DFT results

Formula; Space group; Case; Functional; Remark; Result
orthorhombic ordered W0.5Mo0.5O3; Pmc21; 2D slab, 2-layer stack; rVV10; doubtful; IP 7.77 eV
orthorhombic WTiRu2O8; Cmm2; -; DFT (LDA); doubtful: it includes the strain energy of another functional's geometry; ΔE_f -2.28 eV per atom
WMoSi4; Cmmm; (100) surface, 4.5 Å film; DFT-PBE; -; density of electronic states g(E) within roughly 0.2 eV on either side of the Fermi level 0.687 states/eV per atom
monoclinic ordered Mg0.5Zn0.5SiO3; Cm; -; DFT (LDA); doubtful: it includes the strain energy of another functional's geometry; MgSiO3–ZnSiO3 mixing energy (C2/m endmembers as reference) 19.34 meV/atom
hexagonal NbW2MoS8; P-6m2; neutral V_{S} (site 2 of 4), 36-atom host supercell; PBE+D3(BJ); -; "mean radial shift ⟨Δr⟩ of the defect's first neighbours (negative if inward) 0.058 Å; maximum atomic displacement in the host lattice 0.067 Å"
monoclinic ordered Au2PbAs0.5PSb0.5; Cm; -; DFT-PBEsol; -; V/N 23.7 Å3/atom
TaNbP2; Cm; -; DFT-PBE; -; density of electronic states g(E) within roughly 0.4 eV on either side of the Fermi level 0.221 states/eV per atom
trigonal ordered GaSe0.875S0.125; P3m1; neutral V_{Se} (site 2 of 7), 48-atom supercell, elemental reference states; PET-OMAD-S+D3(BJ) (machine-learned potential); -; formation enthalpy 2.65 eV
Sc2O3; R-3; (11-20) surface, 10.7 Å film; DFT-PBEsol; -; "mean nearest-neighbour (NN) spacing 2.024 Å; film thickness (nucleus to nucleus) 9.646 Å; shortest interatomic contact 1.922 Å"
monoclinic Sn2GeN4; P21/m; -; DFT-PBEsol; -; V/N 15.2 Å3/atom
Hf2V2CN3; C2/m; -; DFT-PBEsol; -; "density of electronic states g(E) within roughly 0.2 eV on either side of the Fermi level 0.495 states/eV per atom; arithmetic mean of the Voigt and Reuss shear moduli 158.3 GPa; Hill Young's modulus E_H 397.5 GPa; Hill-averaged Poisson ratio 0.255; polycrystalline longitudinal sound velocity 6.795 km/s; S-wave velocity of the polycrystalline material 3.895 km/s"
orthorhombic Li4Bi2NbSbO12; Imm2; -; r²SCANh; -; theoretical band-gap energy 1.65 eV